Calculated properties

| crystal | case | functional | remark | Q_Bader of Ru (ground state) [e] | Ru Bader charge (core-hole state, incl. hole charge) [e] |
|---|---|---|---|---|---|
| clean RuAl(110) | surface Ru atom (bonded to 6 Al and 4 Ru, and to Ru of the adsorbate; level with the adsorbate-free surface's top heavy atom) beside intact adsorbed RuCp2, θ = 1.00 nm⁻² | r2SCAN on r2SCAN+rVV10 geometries | partly dissociated, with a bond stretched by over 18%; at best metastable, as a reacted form is lower | -1.57 | -1.47 |